Computed values

## single N atom on free-standing 1L h-BN with a 21.8° 5–7 tilt grain boundary and B–B bonds, at the saddle point for crossing the sheet, with one of the relaxed defect's two inequivalent sides defined as upper
r2SCAN+rVV10 results
remark: bonds of the sheet break open; the gap may be that of the cell's other boundary; changing places with one of the sheet's atoms may be far easier
calculated HOMO–LUMO gap at the Γ point in a periodic sheet of 96 atoms: 1.74 eV